DFT results

Calculations on the V_{Se}× defect (next to 6 Sb) in BiSb3Se3Te3 (Cm, No. 8) (30-atom cell, from the pure elements) with PBE+D3(BJ) yield a defect formation enthalpy ΔH_f of 2.0 eV.
With PET-OMAD-S+D3(BJ) (machine-learned potential), we obtain for a neutral Se vacancy (next to 3 W) in WMoS2Se2 (P3m1) (24-atom cell, from the pure elements) a defect formation enthalpy ΔH_f of 3.2 eV.
With PBE, we obtain for the V_{Si}× defect in TaSiAs (P4/nmm, No. 129) (24-atom cell, from the pure elements) a defect formation enthalpy ΔH_f of 2.0 eV.
Calculations on the Nb_{Ta}× defect in ordered Ta0.5Nb0.5N (P-6m2, No. 187) (36-atom cell, from the pure elements) with LDA yield a defect formation enthalpy ΔH_f of 0.0 eV.